Calculated properties

Q: What does SevenNet-0 (machine-learned potential) give for Co₂Ni₃Al₃ (Amm2) (remark: doubtful: it relaxed to a cell whose proportions differ from the given one's by over 8%)?
A: The ΔH_f is -0.49 eV atom⁻¹.

Task: estimate the PET-OMat-S (machine-learned potential) result for ordered In₀.₇₅Al₀.₂₅As₀.₈₇₅Sb₀.₁₂₅ (P3m1).
Answer: ΔH_f -0.23 eV atom⁻¹

Q: What does DFT-LDA give for PbCdSn₂Se₄ (C2/m) (remark: doubtful: it includes the strain energy of another functional's geometry)?
A: The ΔH_f is -0.44 eV atom⁻¹.

Task: estimate the GAM result for YScCTe (P6₃mc) (remark: doubtful: it includes the strain energy of another functional's geometry).
Answer: ΔH_f -0.27 eV atom⁻¹

Task: estimate the rev-vdW-DF2 result for PtSCl₂ (P1̄).
Answer: ΔH_f -0.47 eV atom⁻¹

Q: What does SOGGA give for Nb₅VIrAu (Pmm2)?
A: The ΔH_f is -0.27 eV atom⁻¹.

Task: estimate the LAK result for rutile HfO₂ (remark: doubtful: it includes the strain energy of another functional's geometry).
Answer: ΔH_f -3.94 eV atom⁻¹
As measured, HfO2 (phase not stated) has a formation enthalpy of -266 kcal/mol (298 K).

Task: estimate the SevenNet-0 (machine-learned potential) result for Hf₂TiN₂ (C2/m).
Answer: ΔH_f -1.52 eV atom⁻¹